Crystal; Space group; Functional; Average Bader volume per Y atom [Å3]; Average Bader volume per Ni atom [Å3]; Average Bader volume per Pt atom [Å3]; Average Bader volume per Ga atom [Å3]
Y2NiPt4Ga3; P-4m2; DFT (r2SCAN); 15.2; 13.5; 23.3; 13.6